DFT results

Y₃Rh₂Ga₃ (space group Cmcm) / r2SCAN / states at the Fermi level: 0.56 per eV per atom
NiRh₄In₅ (space group P4/mmm) / r2SCAN / states at the Fermi level: 0.38 per eV per atom
NbRuSn (space group P-62m) / r2SCAN / states at the Fermi level: 0.39 per eV per atom
ZrTiGe₂Sb₂ (space group P4mm) / r2SCAN / states at the Fermi level: 0.37 per eV per atom
V₂RhC (space group R-3m) / r2SCAN / states at the Fermi level: 0.83 per eV per atom
Ti4Sn2BN (space group P-3m1) / r2SCAN / states at the Fermi level: 0.44 per eV per atom
Ti5Ru6Sb (space group Immm) / r2SCAN / states at the Fermi level: 0.24 per eV per atom
AgAu₆ (space group P4/mmm) / r2SCAN / states at the Fermi level: 0.21 per eV per atom
HfRh₆Ge₃P (space group P-6m2) / r2SCAN / states at the Fermi level: 0.46 per eV per atom
Ti₄Ru₃Pt (space group Pmmm) / r2SCAN / states at the Fermi level: 0.81 per eV per atom
Ca5Au2Sb5 (space group C2/m) / r2SCAN+rVV10 / states at the Fermi level: 0.31 per eV per atom
La₂GaSi (space group P2₁/m) / r2SCAN / states at the Fermi level: 0.40 per eV per atom
Mg₂Ir₂Zn (space group P4/mbm) / r2SCAN / states at the Fermi level: 0.50 per eV per atom
Tl₂AgPbBr₆ (space group P2₁/c) / r2SCAN+rVV10 / states at the Fermi level: 0.24 per eV per atom
LaIrGe₃ (space group I4mm) / r2SCAN / states at the Fermi level: 0.28 per eV per atom
GdPdSi (space group Pmmn) / r2SCAN / states at the Fermi level: 0.32 per eV per atom